When a (11-20) slab of Cr2TaNbC4 (R-3m) (7.7 Å thin film) is calculated with r2SCAN+rVV10, the computed bandgap is 0.00 eV.
When substitutional iron on the magnesium site (Fe_Mg) in MgLa2GeO6 (R-3) (1/4 substitution) is calculated with r2SCAN meta-GGA, the cell spin magnetic moment is 4 μB and the maximum spin magnetic moment on a single atom is 3.514 μB.